Calculations on a Hf atom (in Cl3Hf; bonded to 3 Cl, and to N and 2 O of the surface) of the adsorbed product of the step N-H* + HfCl4 → N-HfCl3* + HCl on aminated monoclinic HfO2(001), with 3.8 bridging NH2 and 3.8 bridging OH per nm² (coverage 0.95 per nm²) with PBEsol ΔSCF on r2SCAN+rVV10 geometries (remark: its lab check passed, but had no case like this; the surface is metastable, as it has a lower form; its calibration, in a metal, may not carry over; the product may have lower forms; less sure for a transition metal in a compound) yield a Hf 4f7/2 core ionization energy (relative to the vacuum level of the surface with no adsorbate, calibrated using one experimental peak) of 20.56 eV.